DFT results

r2SCAN+rVV10 run on Bi7Se11 in P-3m1 (remark: the magnetic order is undecided) finished: largest atomic moment = 0.12 μB, magnetisation = 0.01 T, size of the spin polarisation at Fermi level = 16 %